Simulation summary

Zr₂Te (P6₃/mmc), cell parameters taken from Ti₂Te by DFT-PBEsol -> density of states within about 0.2 eV of the Fermi level 0.440 states/eV per atom, shear modulus (Hill average) 48.77 GPa, Young's modulus (Hill average) 135.1 GPa, elastic constant C11 224.0 GPa, elastic constant C12 158.8 GPa, elastic constant C13 177.8 GPa
Zr2FeIr2CoGa2 (P-4m2) by PBEsol+SOC -> density of states within about 0.2 eV of the Fermi level 0.342 states/eV per atom, largest spin moment on one atom 0.970 μB, largest orbital moment on one atom, in size 0.020 μB
α-chromium by optPBE-vdW -> density of states within about 0.2 eV of the Fermi level 0.732 states/eV per atom, mean Fermi velocity 5.153 10⁵ m/s
SnNb₇ (I4/mmm) by LDA (VWN) -> density of states within about 0.2 eV of the Fermi level 1.166 states/eV per atom
Zn₅Au₂Y (Immm) by DFT-r2SCAN -> density of states within about 0.2 eV of the Fermi level 0.341 states/eV per atom
ZrPtSe2Te2 (Cm) by r2SCAN+rVV10 -> density of states within about 0.2 eV of the Fermi level 0.170 states/eV per atom
Ta4V5 (P-3m1), on the lattice of Ta4Nb5 by DFT-r2SCAN -> density of states within about 0.2 eV of the Fermi level 1.215 states/eV per atom, spin polarisation near the Fermi level -64.56 %, largest spin moment on one atom 1.669 μB
delta′-NbN (P63/mmc), +2.25% shear strain between [0001] and [1-100] by LAK -> density of states within about 0.2 eV of the Fermi level 0.166 states/eV per atom, mean Fermi velocity 4.509 10⁵ m/s
Al₃Ag₅ (C2/m) by HISS -> density of states within about 0.2 eV of the Fermi level 0.198 states/eV per atom
V₆Ti₂Zr (C2/m), 10 GPa by BLYP -> density of states within about 0.2 eV of the Fermi level 1.523 states/eV per atom
hcp aluminum by r2SCAN-L -> density of states within about 0.2 eV of the Fermi level 0.415 states/eV per atom, mean Fermi velocity 14.28 10⁵ m/s
BiZrMg (P4/nmm) by SG4 -> density of states within about 0.2 eV of the Fermi level 0.303 states/eV per atom, shear modulus (Hill average) 32.62 GPa, Young's modulus (Hill average) 84.31 GPa, elastic constant C11 104.8 GPa, elastic constant C12 56.08 GPa, elastic constant C13 36.40 GPa
InCuAu₂ (I4/mmm) by DFT-PBEsol -> density of states within about 0.2 eV of the Fermi level 0.282 states/eV per atom, mean Fermi velocity 12.95 10⁵ m/s, energy relative to the Pmmn structure 17.08 meV/atom
Sn₃Mg₄ (Immm), shear strain of +3.6% between the [100] and [010] directions by r2SCAN+SOC -> density of states within about 0.2 eV of the Fermi level 0.368 states/eV per atom
NiCoRu (P3m1) by v2-sregTM -> density of states within about 0.2 eV of the Fermi level 1.118 states/eV per atom, spin polarisation near the Fermi level -36.25 %, largest spin moment on one atom 1.843 μB
Ba2Ag4InSi3 (P-4m2) by DFT-r2SCAN -> density of states within about 0.2 eV of the Fermi level 0.462 states/eV per atom, shear modulus (Hill average) 31.17 GPa, Young's modulus (Hill average) 80.50 GPa, elastic constant C11 108.7 GPa, elastic constant C12 29.59 GPa, elastic constant C13 51.31 GPa